First-principles data

Q: What does r2SCAN give for Cr8Se13 (P-1)?
A: The G is 33 GPa and the Young's modulus E is 82 GPa.

Task: estimate the r2SCAN result for Li2UW2O10 (P-1).
Answer: formation enthalpy -2.61 eV per atom

Task: estimate the HSEsol result for K8Ba8Nb8PoS31 (Pm).
Answer: calculated bandgap energy 2.74 eV

Q: What does r²SCAN+D4 give for the (11-20) surface of Ga8Si48Te7 (R3m)?
A: The surface energy per unit area is 1.43 J/m².

Q: What does r²SCAN+rVV10 give for ordered BaZr0.5Ti0.5S3 (P2_1/c)?
A: The density is 4.29 g cm⁻³ and the E_coh per atom is 5.41 eV per atom.

Q: What does r2SCAN give for the (110) surface of BaSrAlTaO6 (F-43m)?
A: The surface energy per unit area is 1.37 J/m².

Q: What does r2SCAN give for Fe2Co4ZnAl (P4/mmm)?
A: The maximum magnetic moment on an individual atom is 2.94 μ_B, the volume magnetization μ0M is 1.37 T, the magnitude of the spin polarisation P at the Fermi energy is 48 % and the magnetic energy difference ΔE = E_other − EFM (lowest-energy other order) is 207 meV per magnetic atom.

Task: estimate the r2SCAN result for LaPd3Si (Imma).
Answer: calculated bandgap energy 0.00 eV

Q: What does evGW0 from r²SCAN give for AgAlSiTe4 (I-4)?
A: The minimum vertical QP gap in eigenvalue-only self-consistent GW with fixed W (evGW0) is 2.75 eV.

Q: What does r2SCAN give for Mn2(TeO3)3 (P2_12_12_1)?
A: The density is 5.63 g cm⁻³, the formation energy with respect to competing phases is 34 meV atom⁻¹ and the E_coh per atom is 4.18 eV per atom.

Measurements on SiO2 (quartz, P3121) find a band gap of 9.0 eV (approximate).
Q: What does HSE06 give for SiO2 (Ibam)?
A: The calculated bandgap energy is 7.62 eV.

Q: What does r2SCAN give for LiZrPd (P4/nmm)?
A: The magnetic moment per atom is 0.00 μB per atom.

Task: estimate the r2SCAN result for BaMg9Pt2 (I4_1/amd).
Answer: formation enthalpy -0.42 eV per atom

Task: estimate the r2SCAN result for the (130) surface of LaPtIn2 (Cmcm).
Answer: surface energy per unit area 0.91 J/m²

Q: What does r2SCAN give for the (10-110) surface of Co4Be5Ge (R-3m) (slab: large)?
A: The chlorine adsorption energy calculated with the r²SCAN functional is -1.77 eV, the adsorption energy of OH calculated with the r²SCAN functional is -1.47 eV and the E_ads(Cl) − E_ads(OH) (r²SCAN) is -0.30 eV.

Q: What does the study of adsorption in HSE06 (starting from r²SCAN's structures) give for the (0001) surface of Na2Mg3W5N10 (R3m)?
A: The Ead of Cl using HSE06 is -1.40 eV.